With Stillinger-Weber (force field), we obtain for trigonal ordered Cd₀.₇₅Zn₀.₂₅Se (space group P3m1) (+3% uniaxial strain along [11-20]) a volume of 27 Å³/atom.
With PET-OMat-S (machine-learned potential), we obtain for orthorhombic Cr₃LiO₈ (space group Pnnm) (+1% uniaxial strain along [001]) (remark: not the ground state) a volume of 13 Å³/atom.